r2SCAN+rVV10 predicts that Mn substituting for Ti in TiNbGe (P4/nmm) (1 in 8) (remark: doubtful: it includes the strain energy of another functional's geometry) has a ΔE_sub of 0.81 eV.
MACE-MPA-0 (machine-learned potential) gives Cl substituting for Se in Sb2S2Se (R3m) (1 in 7) (remark: doubtful: it includes the strain energy of another functional's geometry) a ΔE_sub of -0.80 eV.
vdW-DF gives a lutetium dopant on a vanadium site (Lu_V) in palmierite-type barium orthovanadate (1 out of 4) (remark: doubtful: it includes the strain energy of another functional's geometry) a ΔE_sub of 5.00 eV.
hybrid DFT (HSE06) predicts that I substituting for Te (site 1 of 2) in Hg5S2Te3 (F222) (1 in 9) has a ΔE_sub of 0.24 eV.